Compound & Space group & Theory & Interband ε2 (0.5 eV) & Interband ε2 (0.75 eV) & Interband ε2 (1 eV) & Interband ε2 (1.25 eV) & Interband ε2 (1.5 eV) & Interband ε2 (2 eV) \\
\hline
Zr$_{7}$Bi$_{2}$ & P$\bar{6}$2m, no. 189 & DFT (r2SCAN) & 71 & 55 & 44 & 34 & 30 & 23 \\
Sc$_{4}$Rh$_{2}$Au & R$\bar{3}$m, no. 166 & DFT (r2SCAN) & 41 & 33 & 36 & 27 & 22 & 15 \\